Calculated properties

DFT-PBE run on YInGa2O6 in Cm, monoclinic finished: a-axis length = 12.39 angstrom, length of lattice vector b = 3.379 angstrom, length of lattice vector c = 6.148 angstrom, calculated density = 5.705 g/cm^3, average nearest-neighbor distance ⟨dNN⟩ = 1.969 angstrom, β angle of the conventional unit cell = 96.95 degrees
DFT (r2SCAN) run on HfZrTi2NbN5 in Imm2, -1% uniaxial strain along [010] finished: volume = 10.7 Å³/atom
PET-OMat-S (machine-learned potential) run on Co2PtNi9 in P4/mmm, tetragonal finished: volume = 11.2 Å³/atom
r2SCAN+rVV10 run on ordered Sn0.5Ge0.5Se0.5Te0.5 in Pmc2_1, orthorhombic, under biaxial strain of +1% in the (100) plane finished: volume = 28.3 Å³/atom
DFT-PBEsol run on CuGa5Se8 in P-42m finished: theoretical electronic band gap = 0.48 eV
HSE03 run on Ta3VO10 in Pm, monoclinic, under biaxial strain of +3.6% in the (001) plane finished: theoretical direct band gap = 2.770 eV
DFT-PBEsol run on ScNbMo2Fe2 in Imm2, orthorhombic finished: density of states within about 0.2 eV of the Fermi energy = 1.079 states/eV per atom
DFT-PBE run on NbZr3O8 in I4/mmm, at 4.5 GPa finished: volume = 10.8 Å³/atom